| formula | symmetry | system | functional | ΔE relative to P31c [meV atom⁻¹] |
|---|---|---|---|---|
| beta-silicon nitride | P6$_3$/m, No. 176 | P63/m starting geometry | PBE | -0.24 |